DFT results

MgInAlO4 [R3m], (11-20) surface, 4.9 Å film by PBE => calculated smallest direct gap 1.735 eV
Zr3NbN4 [I4/mmm], neutral Zr vacancy (site 2 of 3), 32-atom cell, from the pure elements by r2SCAN+rVV10 (remark: doubtful: it includes the strain energy of another functional's geometry) => formation energy 3.27 eV
InCu3O2 [No. 166], substitutional Cl impurity at the O site (Cl(O)), substituted fraction x = 1/8 by PBE => density of states within about 0.4 eV of the Fermi level 0.179 states/eV per atom
In3P2Sb [P3m1], neutral P interstitial, under +2% of biaxial strain in the (0001) plane ({111} on the underlying cubic axes), 24-atom cell, from the pure elements by PBE (remark: doubtful: it includes the strain energy of another functional's geometry) => formation energy 2.05 eV
WFeCo2P2 [No. 31], (100)-oriented surface, 7.2 Å thick film by PBE => net magnetic moment 0.31 μB/atom
ordered Ge0.5Si0.5O2 [No. 18], (010)-oriented surface, 7.0 Å thick film by HSE06 => calculated smallest direct gap 4.471 eV
PbSO3 [P21/m], (010) surface, 5.3 Å film by HSE06@PBE => electron affinity 2.55 eV
rhombohedral antimony triiodide [No. 148], freestanding sheet, number of layers: 2 by HSE06 => electron affinity 3.82 eV
InGaSb2 [P3m1], (11-20) surface, 4.5 Å film by PBEsol+D3 => electron affinity 3.58 eV
BiSbSTe2 [R3m], sheet, 2 layers by LDA+SOC (remark: doubtful) => ionization energy 5.08 eV
ordered Mg0.5Cd0.5Se [No. 160], neutral Se-site vacancy (V(Se)) (next to 3 Cd and 1 Mg), 28-atom supercell, referenced to the pure elements by r2SCAN+D4 => formation energy 3.12 eV
Au3AgIn [P3m1], (11-20) surface, 4.6 Å film by PBE (remark: doubtful) => mean distance to the nearest neighbour 2.814 Å, shortest distance between two atoms 2.803 Å